* Na8Li(CN2)3(N3)3 (101) surface [#123]: r2SCAN (remark: may be polar) γ_surf 0.63 J/m2
* Cd2ZnAlSi2As5Se [P1]: HSEsol V/N 23.1 Å3/atom
* Y3Pd7Au2 [#65], spin-orbit: if heavy: the bands' velocities (r²SCAN, with PBEsol's spin-orbit correction) ħω_p (r²SCAN) 3.49 eV
* Li3Y2AlN4 [#164]: HSE06 calculated minimum direct band gap 2.56 eV
* 1T-hafnium diselenide: r²SCAN+rVV10 electron effective mass in the lightest direction 0.38 m_e, electron effective mass in the heaviest direction 1.75 m_e, CB to CB+1 separation ΔE at the CBM k-point 2.80 eV, minimum energy separation to the next conduction band for states near the CBM 2.56 eV, splitting between the spin-up and spin-down conduction band minima 0.00 eV, hole effective mass in the lightest direction 0.33 m_e
* MgCdZnAs2 [#156]: HSE06 maximum phonon frequency ω_max at Γ (HSE06, no NAC) 240 1/cm, HSE06 IIR of the most intense line 1236 km/mol per formula unit, total IR intensity per unit volume (HSE06) 16.75 km/mol per Å³, fraction of the total IR intensity in the strongest line (HSE06) 67 %, position of the strongest IR peak (HSE06) 212 1/cm
* Hg3SeS2 [#5]: r2SCAN calculated VBM–CBM gap 1.61 eV
* Zn3GaAsS3 [#25]: r²SCAN+rVV10 net magnetic moment μ 0.00 μ_B/atom
* CaIn2GeN4 [#121]: r2SCAN density ρ 5.71 g/cm³, energy relative to the most stable decomposition products 38 meV atom⁻¹, cohesive energy (E_coh) 4.15 eV atom⁻¹
* LiFePtO4 [Imma], (110) surface: r2SCAN γ_surf 1.34 J/m2
* Ba3CdCo2O6 [#5], element: Co: PBEsol+U+V (U and V by linear response) largest magnetic moment on any atom calculated with PBEsol+U+V 2.41 μ_B
* Ba3Ti2O7 [Fmm2]: r2SCAN density ρ 5.96 g/cm³, energy relative to the most stable decomposition products 5 meV atom⁻¹, cohesive energy (E_coh) 6.28 eV atom⁻¹
* B1 aluminum nitride: HSE06 net magnetic moment μ 0.00 μ_B/atom
* ThRuC2 [#38]: r²SCAN+rVV10 net magnetic moment μ 0.00 μ_B/atom
* CuHgCdAlTe4 [I-4]: HSE06 with spin-orbit coupling Eg,dir − Eg (HSE06+SOC) 0.00 eV, spin–orbit lowering of the HSE06 gap Eg 0.27 eV
* LiLu2AgMg8S12 [#5]: HSE06 calculated minimum direct band gap 3.62 eV
* MgNiO2 [#166]: r²SCAN+U, Reuss's bound at 300 K KR (300 K, r2SCAN+U) 179.3 GPa
* NdTiNbO6 [#14]: r²SCANh (remark: 4f levels left out) calculated minimum direct band gap 4.72 eV, calculated band gap with SOC 4.72 eV
* NaBi3Se5 [#12]: r²SCAN, of the electrons alone, at long wavelengths birefringence Δn 0.691, refractive index n 3.664
* Cs3AsTe3 (011) surface [#11]: r²SCAN+rVV10 γ_surf 0.20 J/m2
* zirconium selenite [#205]: r²SCAN+rVV10 bulk elastic modulus 29 GPa
* Cu2In3Sn (010) surface [#42]: PBEsol γ_surf 0.68 J/m2
* Ti2NbPt3Al2Ge (051) surface [#44]: r2SCAN γ_surf 1.86 J/m2
* NiPd3O4 [#47]: r²SCAN+U density ρ 7.53 g/cm³, electronic density of states at the Fermi level N(EF) 0.059 per eV per atom
* Mn7Sb2S10 [C2/m]: PBEsol, on the structure from r²SCAN+rVV10 optical dielectric constant ε∞ (PBEsol) 15.62
* ZrTa2C2 [#71]: r2SCAN V/N 13.9 Å3/atom
* CoBe8Ga [R-3m]: r2SCAN (remark: the magnetic order is undecided) net magnetic moment μ 0.06 μ_B/atom
* NaLaScTaO6 [#7]: LDA static dielectric constant 33.2
* Na3CaAg8 [#160]: r2SCAN net magnetic moment μ 0.00 μ_B/atom
* Be2PH [#26]: TASK calculated direct–fundamental bandgap difference (TASK) 0.09 eV
* LiAl2Ti2NbO10 (302) surface [#38]: r2SCAN γ_surf 1.18 J/m2
* Eu3Cu2In9 [Immm]: r2SCAN (remark: the magnetic order is undecided) largest atomic magnetic moment 6.92 μ_B, μ0M 0.00 T, spin polarization ratio at the Fermi energy (absolute value) 0.00 %, E(lowest non-FM order) − E(FM) -1 meV per magnetic atom